Calculated properties

formula; space group; theory; remark; result
La(0001) [P63/mmc] contact to GaPO4(0001) [P3121]; -; r²SCAN+rVV10 with HSE06 band edges; this method failed a lab check: a barrier's change between two metals on one substrate; "n-SBH 1.18 eV; p-SBH 5.53 eV"
Si2N2O(100) [Cmc21] covered by Ga2O3(01-12) [R-3c], lattice match 3; -; r²SCAN+rVV10; -; shortest distance across the interface 1.65 angstrom
NaAlF4(010) [Cmcm]/SrO(100) [Fm-3m] heterointerface; -; r²SCAN+rVV10 with HSE06 band edges; -; "valence band discontinuity ΔE_v (positive if higher in NaAlF4) -4.94 eV; conduction band discontinuity ΔE_c (positive if higher in NaAlF4) -0.425 eV"
KF(100) [Fm-3m] covered by ZnS(100) [F-43m]; -; r²SCAN+rVV10; -; "work of separation 0.626 J/m2; shortest distance across the interface 2.05 angstrom; interface dipole (ID) 2.41 eV"
CuGaO2(01-12) [R-3m] covered by CrB(010) [Cmcm]; -; r²SCAN+rVV10; this method failed a lab check: work of separation; work of separation 2.31 J/m2
AgYTe2(100) [P-421m] covered by LaCu2(10-10) [P6/mmm], lattice match 4; -; r²SCAN+rVV10; -; "shortest distance across the interface 2.53 angstrom; interface dipole (ID) -1.13 eV"
Ir(111)/Ta2O5(110) (B-type pentoxide structure) stack; -; r²SCAN+rVV10 with HSE06 band edges; -; n-SBH 2.17 eV
Mn4Al11; P-1; r2SCAN; -; net magnetic moment μ 0.14 Bohr magnetons per atom
film of PtGe on BAs(001); -; r²SCAN with HSE06 band edges; "this method failed a lab check: a barrier's change between two contacts on one III–V crystal; this method failed a lab check: a barrier's change between two nitrides or other such compounds on Si or Ge"; "n-SBH 1.25 eV; p-SBH 0.511 eV"
SnWO4(010) [Pnna] covered by TiSi2(010) [Fddd]; -; r²SCAN+rVV10; this method failed a lab check: work of separation; work of separation 1.12 J/m2
Pt3Sn(111)/1L GaS contact; -; r²SCAN+rVV10 with HSE06 band edges; this method failed a lab check: a barrier's change between two contacts, against spectra; "n-SBH 1.24 eV; p-SBH 2.03 eV"
P-3m1 SrMg2Sb2(0001) on F-43m GaAs(100), fit 4; -; r²SCAN+rVV10 with HSE06 band edges; -; "valence band discontinuity ΔE_v (positive if higher in SrMg2Sb2) -0.233 eV; conduction band discontinuity ΔE_c (positive if higher in SrMg2Sb2) -0.244 eV"
Pna21 BiInO3(110) on I41/amd BaCu2O2(001); -; r²SCAN+rVV10; -; shortest distance across the interface 1.83 angstrom
SrMg5Sn2 intermetallic; Immm; r²SCAN+rVV10; -; "work of adhesion to sapphire(0001) (r2SCAN+rVV10) 1.41 J/m2; W_ad/W_coh on α-Al2O3(0001) (r2SCAN+rVV10) 0.83"
CsO(010) [Immm]/MoSe2(0001) [P63/mmc] heterointerface; -; r²SCAN+rVV10 with HSE06 band edges; -; "valence band discontinuity ΔE_v (positive if higher in CsO) 0.354 eV; conduction band discontinuity ΔE_c (positive if higher in CsO) 2.18 eV"
P4/nmm SnO(001) on I41/amd TiO2(112); -; r²SCAN+rVV10; -; "work of separation 0.475 J/m2; shortest distance across the interface 2.84 angstrom; interface dipole (ID) -1.12 eV"
Pnma LaYO3(100) on F-43m GaAs(100); -; r²SCAN+rVV10; -; "work of separation 1.05 J/m2; shortest distance across the interface 1.88 angstrom; interface dipole (ID) -1.53 eV"
AlF3(11-20) [R-3c] covered by NdMg2(110) [Fd-3m]; -; r²SCAN+rVV10; -; "shortest distance across the interface 1.98 angstrom; interface dipole (ID) -1.99 eV"
Ti5Si3(10-10) [P63/mcm] covered by Pt2Si(101) [I4/mmm]; -; r²SCAN+rVV10; -; "work of separation 4.02 J/m2; shortest distance across the interface 2.38 angstrom; ΔΦ (Pt2Si relative to Ti5Si3) 1.40 eV"
Cmcm BaPdS2(010) on P-3m1 MgI2(0001), fit 2; -; r²SCAN+rVV10; -; "work of separation 0.245 J/m2; shortest distance across the interface 3.57 angstrom; interface dipole (ID) 0.0202 eV"
InSb(110) [F-43m]/HgCdO2(100) [C2/m] heterointerface; -; r²SCAN+rVV10 with HSE06 band edges; -; "valence band discontinuity ΔE_v (positive if higher in InSb) 1.93 eV; conduction band discontinuity ΔE_c (positive if higher in InSb) 0.173 eV"
Ba4Sb2O(001) [I4/mmm]/InAs(100) [F-43m] heterointerface; -; r²SCAN+rVV10 with HSE06 band edges; -; "valence band discontinuity ΔE_v (positive if higher in Ba4Sb2O) 0.123 eV; conduction band discontinuity ΔE_c (positive if higher in Ba4Sb2O) 0.789 eV"
P-6m2 NbN(10-11) on P63/mmc La(0001); -; r²SCAN+rVV10; -; "work of separation 2.59 J/m2; shortest distance across the interface 2.81 angstrom; ΔΦ (NbN relative to La) 0.594 eV"
SrCu2S2; I41/amd; r2SCAN; -; "ρ 4.19 g/cm³; energy above the lowest-energy combination of other phases 42 meV atom⁻¹; cohesive energy (E_coh) 4.18 eV per atom"
Ca2SiO4(010) [Pnma] covered by Hf5Te4(100) [I4/m]; -; r²SCAN+rVV10; this method failed a lab check: work of separation; work of separation 0.747 J/m2
CuInSe2(110) [I-42d] covered by KZnF3(110) [Pm-3m]; -; r²SCAN+rVV10; -; "work of separation 0.822 J/m2; shortest distance across the interface 2.20 angstrom; interface dipole (ID) -0.297 eV"
W(110) [Im-3m] covered by Ta3AlC2(0001) [P63/mmc]; -; r²SCAN+rVV10; -; "work of separation 5.80 J/m2; shortest distance across the interface 2.65 angstrom; ΔΦ (Ta3AlC2 relative to W) 0.0933 eV"
Fm-3m LiF(100) on R-3m KYS2(10-14); -; r²SCAN+rVV10 with HSE06 band edges; -; "valence band discontinuity ΔE_v (positive if higher in LiF) -4.64 eV; conduction band discontinuity ΔE_c (positive if higher in LiF) 3.95 eV"
Pm-3m NiAl(110) on R3c BiFeO3(11-20); -; r²SCAN+rVV10; this method failed a lab check: work of separation; work of separation 1.89 J/m2
Nd2O2Te(103) [I4/mmm] covered by NaBr(110) [Fm-3m]; -; r²SCAN+rVV10; -; "work of separation 0.604 J/m2; shortest distance across the interface 2.32 angstrom; interface dipole (ID) -0.442 eV"
Pr2O2Se(0001) [P-3m1] covered by ZnSe(111)B [F-43m], lattice match 3; -; r²SCAN+rVV10; -; "work of separation 1.04 J/m2; shortest distance across the interface 1.86 angstrom; interface dipole (ID) 0.285 eV"
Im-3m Nb(110) on P63mc CdSe(10-10); -; r²SCAN+rVV10 with HSE06 band edges; this method failed a lab check: a barrier's change between two metals on one substrate; "n-SBH 0.136 eV; p-SBH 1.32 eV"